SevenNet-l3i5 (machine-learned potential) predicts that Sc2TeS in R-3m has a frequency of the lowest Γ-point optical mode (negative values denote imaginary frequencies) of 105.7 cm^-1.

DFT (r2SCAN) gives Ca2Co4B4ON in Cmmm (uniaxial strain ε = +2.4% along [100]) a frequency of the lowest Γ-point optical mode (negative values denote imaginary frequencies) of 167.7 cm^-1.